Ca₃InN₃ [Cmcm, #63] was studied in DFT (PBEsol), where its bulk modulus equals 77 GPa.
The (001) surface of α-Sr2CrO4 [I4/mmm] (6.3 Å film) was studied in DFT (LDA) (remark: doubtful: it includes the strain energy of another functional's geometry), where its specific surface energy equals 0.79 J/m^2.
Y₂NiZn [Fm3̄m, #225] was studied in DFT (LDA), where its mean density of states in a window of roughly ±0.4 eV centred on E_F equals 0.718 states/eV per atom, its shear modulus (VRH average) equals 31.77 GPa, its Hill-averaged Young's modulus equals 84.99 GPa, its single-crystal elastic constant C11 equals 132.6 GPa, its single-crystal elastic constant C12 equals 64.37 GPa and its single-crystal elastic constant C44 equals 30.31 GPa.
Within DFT (PBEsol), the (110) surface of RuWO5 [Pmma] (6.7 Å film) is found to have a specific surface energy of 1.66 J/m^2.
The (110) face of Pt₂Ni₅Ga₂ [C2/m, #12] (13.5-Å-thick slab) was studied in hybrid DFT (HSE06), where its calculated bandgap equals 0.00 eV.
Neutral Co on the S site (3-fold site) in Co₄InS₈ [F4̄3m, #216] (26-atom supercell, elemental reference states) was studied in r²SCAN+rVV10 (remark: doubtful: it includes the strain energy of another functional's geometry), where its energy of formation equals 2.56 eV.
The (001) face of Ta₆Cr₅Mn [Immm, #71] (6.5-Å-thick slab) was studied in rMS-RPBEl (remark: doubtful: it includes the strain energy of another functional's geometry), where its specific surface energy equals 2.91 J/m^2.
Fe2Zr2CSi2 [C2/m] was studied in DFT (r2SCAN), where its mean density of states in a window of roughly ±0.2 eV centred on E_F equals 0.425 states/eV per atom.
Within DD-RSH-CAM, Gd on the Lu site in monoclinic fergusonite LuNbO₄ (1 of 4 replaced) is found to have a calculated widest band gap in the vicinity of the Fermi level of 6.301 eV, a calculated E_LUMO − E_HOMO of 6.301 eV, a total spin moment per cell of 7 μ_B and a highest spin magnetic moment among all atomic sites of 6.919 μ_B.
Au substituting for Si in Hf3Si2 [P4/mbm] (1 in 12) was studied in LAK, where its mean density of states in a window of roughly ±0.4 eV centred on E_F equals 0.609 states/eV per atom.
A neutral Al vacancy (next to 10 Al, 1 Cu and 1 Mo) in MoCuAl₁₀ [P1̄, #2] (36-atom supercell) was studied in DFT (PBEsol), where its mean density of states in a window of roughly ±0.4 eV centred on E_F equals 0.460 states/eV per atom.
Within DFT (PBEsol), Nb substituting for Hg in stannite Cu2HgGeS4 [I-42m] (1 in 5) (remark: doubtful: the moment doesn't fit the electron count, so bands are partly filled on this k-mesh) is found to have a total spin moment per cell of 0.635 μ_B and a highest spin magnetic moment among all atomic sites of 0.264 μ_B.
Within hybrid DFT (HSE06), the (112̄0) face of Hf₁₀Ga₆C [P3̄1m, #162] (7.9-Å-thick slab) is found to have a mean density of states in a window of roughly ±0.2 eV centred on E_F of 0.567 states/eV per atom.
Experimentally, bulk Fe2B (I4/mcm) has a band gap of 0 eV (a metal, no gap). Within hybrid DFT (HSE06), the (100) face of Fe₂B [I4/mcm, #140] (7.5-Å-thick slab) is found to have a calculated bandgap of 0.00 eV.
Within DFT (r2SCAN), the (110) face of Hf₄MoPd [P4/mmm, #123] (9.4-Å-thick slab) is found to have an average nearest-neighbor distance of 2.769 angstrom, a vertical distance between the film's topmost and bottommost nuclei of 6.981 angstrom and a shortest interatomic distance of 2.711 angstrom.
Tl₂MnCl₆ [Fm3̄m, #225] was studied in hybrid DFT (HSE06), where its highest spin magnetic moment among all atomic sites equals 3.198 μ_B.
Within rev-vdW-DF2, a 2D sheet of SnInS₂Br [P2₁/m, #11] (2 layers thick) is found to have a conduction band minimum below the vacuum level of 4.84 eV.
The (11-20) surface of SrAuAs [P63/mmc] (4.5 Å film) was studied in HISS, where its calculated bandgap equals 1.43 eV.
The (100) face of YFeF₆ [C2/m, #12] (10.5-Å-thick slab) was studied in HISS, where its calculated bandgap equals 5.38 eV.
The (110) face of NiSe₂ [I4₁/amd, #141] (9.7-Å-thick slab) was studied in DFT (r2SCAN), where its calculated bandgap equals 0.00 eV.
Within MS0, Co2NiCu3 [P3m1] (remark: doubtful: it includes the strain energy of another functional's geometry) is found to have an E_f of 0.01 eV per atom.
The (010) face of RbTlO [C2/m, #12] (11.0-Å-thick slab) was studied in DFT (r2SCAN), where its VBM depth below vacuum equals 3.18 eV.
Within WC, the (311) face of MoCr [Fd3̄m, #227] (3.6-Å-thick slab) (remark: doubtful) is found to have a work function φ of 3.83 eV.
Within vdW-DF3-opt1, Sr2ZnIn2 [C2/m] is found to have a mean density of states in a window of roughly ±0.4 eV centred on E_F of 0.682 states/eV per atom.